ZrSeTe (P21/m, No. 11), pressure: 8 GPa by HLE17 → calculated band gap 0.00 eV
Sr2OTe (P4/nmm, No. 129), pressure: 6 GPa by hybrid DFT (HSE06) → average volume per atom 24.6 A^3/atom
Fe4Co2PdNi (Amm2, No. 38) by EAM (force field) (remark: doubtful: it relaxed to a cell whose proportions differ from the given one's by over 8%) → bulk modulus B0 173 GPa
In2Ga3AlAs6 (C222, No. 21) by hybrid DFT (HSE06) → a-axis lattice constant 5.808 Å, lattice parameter b 17.43 Å, c-axis length 5.831 Å, crystal density 5.150 g/cm^3, avg. NN distance rNN 2.493 Å, shortest bond length from Al to its first coordination sphere 2.466 Å
Nb6AlGa (Pm-3, No. 200), in the Nb6AlSn lattice by mBEEF → N(E) within ~0.2 eV of EF 1.369 states/eV per atom
Y2ScZn6Al6 (Fmmm), +1.2% uniaxial strain along [001] by PET-OMat-S (machine-learned potential) → average volume per atom 18.3 A^3/atom
BaSrScBiO6 (R3, No. 146) by DFT-PBEsol (remark: doubtful) → harmonic mean of the directional hole effective masses 3.085 mₑ
zinc-blende CoN by DFT (r2SCAN) → reflectance at 589 nm 67.55 %, extinction coefficient at 589 nm 4.252, n at 193 nm 1.253
TaWV2S8 (P3m1) by rVV10 → N(E) within ~0.4 eV of EF 0.392 states/eV per atom, spin polarization P close to the Fermi level -22.72 %, Voigt–Reuss–Hill shear modulus 28.75 GPa, polycrystalline Young's modulus (Hill) 73.26 GPa, elastic modulus C11 185.9 GPa, elastic modulus C12 56.20 GPa
C11H8BrN3O (P-1, No. 2), pressure: 3 GPa by DFT (LDA) → harmonic mean of the directional hole effective masses 1.752 mₑ
La2Pt5Si2 (P4/mmm, No. 123), in the Y2Pt5Si2 lattice by PET-OMat-S (machine-learned potential) → Voigt–Reuss–Hill shear modulus 56.67 GPa, polycrystalline Young's modulus (Hill) 154.9 GPa, elastic modulus C11 250.2 GPa, elastic modulus C12 146.1 GPa, elastic modulus C13 169.9 GPa, elastic modulus C33 277.0 GPa
CaLaSe2 (P4/mmm, No. 123), biaxially strained by -0.75% in the (001) plane by PBEsol+SOC → average volume per atom 26.1 A^3/atom